DFT results

PBEsol on HSE06 geometries predicts that vanadium substituting for boron in cubic boron nitride (charge +1, spin 1/2, about D2d symmetry, nucleus: B with 4 N at 1.55 to 1.56 Å, 5.13 Å from the atom with the most spin, mean of 8 alike) (remark: not a gapped ground state in this method) has an isotropic ¹¹B hyperfine coupling constant of 0.40 MHz, a b(¹¹B) (A∥ = a + 2b) of 0.16 MHz, a ¹¹B quadrupolar coupling constant C$_Q$ of -0.08 MHz and a Voronoi spin population of the atom of 0.000 electrons.
PBEsol ΔSCF on r²SCAN+rVV10 geometries gives a surface Si atom (bonded to 3 O, and to C of the adsorbate; 2.3 Å below the adsorbate-free surface's top heavy atom) beside reacted GaMe3 (split into C2H6ClGa (with Cl from the slab, with no bond to the surface) and CH3 (on Si)) on α-cristobalite SiO2(101) with 4.9 Cl per nm² (coverage 0.61 per nm²) (remark: its lab check passed, but had no case like this; other products may be lower) a BE(Si 2p3/2) relative to E$_{vac}$ of the surface prior to adsorption (single-line experimental calibration) of 107.96 eV and a Si 2p3/2 binding energy shift relative to the substrate peak of -0.81 eV.
PBE0-D3(BJ)/SMD//B3LYP-D4 with 12 explicit outer waters predicts that [Ce(C$_2$HO$_4$)(H$_2$O)$_7$]2+ = [Ce(C$_2$O$_4$)(H$_2$O)$_7$]+ + H+ (aqueous) (ligand, in any protonation state: oxalate) (remark: the same calculation in ωB97M-V/SMD missed its lab check; the method's mean absolute error on like measurements is 2.2 log units) has a pKa value at 25 °C of -0.6.
r²SCAN gives the $\mathrm{Rh_{Hf}}$ defect in ordered Hf$_{0.5}$Zr$_{0.5}$O$_2$ in Pc (net spin 0 μB at charge -3 and 1 μB at charge -4, in a metastable form at charge -3) (remark: it has rearranged away from the named sites; one charge is never the lowest (negative U); the host also self-traps holes; such values missed their lab check) a 0 K emission peak width (FWHM) for capture of a VBM hole by the -4 charge state of 0.46 eV.
LAK on r²SCAN geometries gives an O atom (bonded to 3 In at 2.07 to 2.14 Å) in amorphous InGaZnO_x (In/Ga/Zn molar ratio 4/1/1) (defect-free, quenched sample 7) (remark: such values missed their lab check; a learned potential made the glass) a NQCC C_Q for ¹⁷O of 3.70 MHz.
DD-r²SCAN predicts that a nearest-neighbor $\mathrm{Be_{Ga}}$–$\mathrm{V_{As}}$ pair in gallium arsenide (net spin 1 μB at charge +1 and 0 μB at charge 0, in a metastable form at charge +1 and 0) (remark: one charge is never the lowest (negative U); from an extrapolated curve; such values missed their lab check) has a lattice relaxation energy in charge state +1, starting from the relaxed structure of charge state 0 of 0.68 eV.
RPBE//rev-vdW-DF2 predicts that the reaction Ta(NH3)Cp(CO)4* → Ta(NH3)Cp(CO)3* + CO* on N-terminated ε-TaN(10-11) has an energy barrier for the surface reaction from the adsorbed initial state of 0.17 eV.
PBEsol predicts that dinickel silicide in Pnma (Co2Si-type structure, axes b < a < c, in shear on (101) along [010], other stresses relaxed) (remark: not checked against measurements) has a γ$_{eng}$ at τ$_{peak}$ of 15.8 %.
DD-PBE0 on HSE06 geometries predicts that the $\mathrm{Cr_{Ge}}$ defect in rutile germanium dioxide in P4$_2$/mnm (charge -1, spin 3/2, about D2h symmetry, nucleus: Cr with 6 O at 1.94 to 1.97 Å, part of the defect and with the most spin) (remark: not checked against measurements) has a ⁵³Cr quadrupole coupling constant of 4.99 MHz.
HSE06 gives a nearest-neighbor $\mathrm{In_{Ga}}$–$\mathrm{Li_{Ga}}$ pair in gallium nitride (charge 0, spin 1, about C1 symmetry) a total gallium spin population of -0.04 electrons, a total indium spin population of 0.00 electrons, a total lithium spin population of 0.06 electrons and a total nitrogen spin population of 1.98 electrons.
DD-PBE0 on HSE06 geometries predicts that a nearest-neighbor $\mathrm{N_{O}}$–$\mathrm{N_{O}}$ pair in hafnium oxide in Pca2$_1$ (charge +3, spin 1/2, on the O site with 3 Hf at a mean 2.10 Å and the O site with 4 Hf at a mean 2.18 Å, about C1 symmetry, nucleus: N with 1 N at 1.17 Å and 3 Hf at 2.24 to 2.70 Å, part of the defect and with the most spin) (remark: the electron may be partly the host's own) has an isotropic ¹⁴N hfcc of 8.44 MHz, a ¹⁴N anisotropic hyperfine constant b (A∥ = a + 2b) of 25.1 MHz, a ¹⁴N quadrupole coupling constant e²qQ/h of 3.59 MHz and a Voronoi spin population of the atom of 0.464 electrons.
harmonic transition-state theory on optB88-vdW//rev-vdW-DF2 gives the reaction Rh(hfac)(CO)2* → Rh(CO)2* + hfac* on Rh(111) precovered with 10.2 Si per nm² (1.57 nm² cell, hfac: hexafluoroacetylacetonate) (remark: the same calculation in rev-vdW-DF2 missed its lab check on clean surfaces' barriers; the surface itself rearranges; may be too fast, as any rise to the separated fragments isn't counted) a lg(k$_{fwd}$/s⁻¹) at 200 °C of 10.2, a lg(k$_{fwd}$/s⁻¹) at 300 °C of 10.7 and a lg(k$_{fwd}$/s⁻¹) at 400 °C of 11.1.